{"formula": "reaction SiH2I2* → SiHI2* + H* on Si-terminated NbSi2(10-12) precovered with 7.8 CH3 per nm²", "case": "simulation cell of 1.53 nm² in the surface plane", "xc": "r²SCAN+rVV10//rev-vdW-DF2", "remark": "the same calculation in rev-vdW-DF2 missed its lab check on clean surfaces' barriers; the surface itself rearranges; the layer rearranges into a higher form than its reference, and a lower one may exist; an adsorbate has partly split; may include a further rebuilding of the surface", "activation energy of the reverse reaction from the separately adsorbed products [eV]": 1.72}
{"formula": "hydrogen loss from adsorbed CH3CH2I (CH3CH2I* → CH2CH2I* + H*) on the Ru(0001) slab carrying 1.9 preadsorbed C5H4Me groups per nm²", "case": "simulation cell of 1.59 nm² in the surface plane", "xc": "RPBE//rev-vdW-DF2", "remark": "an adsorbed state may be short-lived; the saddle is mainly another motion than the bond's breaking; further bonds break past the saddle; the top lies below the separated reactants or products", "activation energy of the reverse reaction from the separately adsorbed products [eV]": -0.29}
{"formula": "reaction CH* → C* + H* on Ni-terminated δ-Ni2Si(100) (axes b < a < c) precovered with 13.4 Si per nm²", "case": "simulation cell of 1.05 nm² in the surface plane", "xc": "rev-vdW-DF2", "remark": "this method missed its lab check on clean surfaces' barriers; the surface itself rearranges", "activation energy of the reverse reaction from the separately adsorbed products [eV]": 1.37}
{"formula": "formation of SiH2CH3* and H* from SiH3CH3* on the Co/Si-terminated CoSi(100) slab with Cl preadsorbed at an areal density of 8.5 nm⁻²", "case": "simulation cell of 1.17 nm² in the surface plane", "xc": "RPBE//rev-vdW-DF2", "remark": "the surface itself rearranges; the layer rearranges into a higher form than its reference, and a lower one may exist", "activation energy of the reverse reaction from the separately adsorbed products [eV]": 0.62}
{"formula": "MoOF4* → MoOF3* + F* on Mo(110) precovered with 10.7 O/nm²", "case": "simulation cell of 1.12 nm² in the surface plane", "xc": "RPBE//rev-vdW-DF2", "remark": "the layer rearranges into a higher form than its reference, and a lower one may exist; the layer has a lower arrangement that the search missed", "activation energy of the reverse reaction from the separately adsorbed products [eV]": 0.79}
{"formula": "SiHCl3* dissociation into SiCl3* and H* on Si-terminated Mo3Si(110) with 14.8 preadsorbed F atoms per nm²", "case": "simulation cell of 1.35 nm² in the surface plane", "xc": "optB88-vdW//rev-vdW-DF2", "remark": "the same calculation in rev-vdW-DF2 missed its lab check on clean surfaces' barriers; the surface itself rearranges; the layer rearranges into a higher form than its reference, and a lower one may exist; the layer rearranges into a lower form than its reference; the layer has a lower arrangement that the search missed; counts from the reactant's rearranged layer; the top may be too high, as its layer is in a higher form than the reactant's; may include a further rebuilding of the surface; the barrier may be too low, as DFT didn't follow the whole path", "activation energy of the reverse reaction from the separately adsorbed products [eV]": 1.52}
{"formula": "reaction SiH2I2* → SiHI2* + H* on Si-terminated CoSi2(111) precovered with 3.6 CO per nm²", "case": "simulation cell of 1.12 nm² in the surface plane", "xc": "RPBE//rev-vdW-DF2", "activation energy of the reverse reaction from the separately adsorbed products [eV]": 1.00, "ETS relative to the gas-phase reactant [eV]": 1.05}
{"formula": "Si3H8(ads) → SiH3SiH2(ads) + SiH3(ads) on Si-terminated MoSi2(112) (tetragonal phase) precovered with 5.6×10¹⁴ I atoms/cm²", "case": "simulation cell of 1.24 nm² in the surface plane", "xc": "r²SCAN+rVV10//rev-vdW-DF2", "remark": "the same calculation in rev-vdW-DF2 missed its lab check on clean surfaces' barriers; the surface itself rearranges; the layer rearranges into a higher form than its reference, and a lower one may exist; the barrier may be far too high, as the path may not begin at the reactant's lowest pose; the search may have missed a lower arrangement of the layer; only an estimate, as no saddle converged", "activation energy of the reverse reaction from the separately adsorbed products [eV]": 2.84}
{"formula": "surface reaction SiH2Cl2_ad → SiH2Cl_ad + Cl_ad on Si-terminated WSi2(112) (tetragonal phase) in the presence of 12.9 coadsorbed O per nm²", "case": "simulation cell of 1.24 nm² in the surface plane", "xc": "RPBE//rev-vdW-DF2", "remark": "the surface itself rearranges; the barrier may be too high, as the path starts above the reactants' lowest state; the layer rearranges into a higher form than its reference, and a lower one may exist; may include a further rebuilding of the surface", "activation energy of the reverse reaction from the separately adsorbed products [eV]": 2.86}